β-carborundum, iron interstitial defect, neutral defect with 2 unpaired electrons / r2SCAN / on-site force constant of Fe (softest direction): 16.4 eV/Å² / on-site force constant of Fe (intermediate direction): 22.6 eV/Å² / on-site force constant of Fe (stiffest direction): 22.6 eV/Å²
α-Ga2O3 (space group R-3c), interstitial Fe, charge +2, 4 unpaired electrons / HSE06 / on-site force constant of Fe (softest direction): 16.9 eV/Å² / on-site force constant of Fe (intermediate direction): 16.9 eV/Å² / on-site force constant of Fe (stiffest direction): 20.4 eV/Å²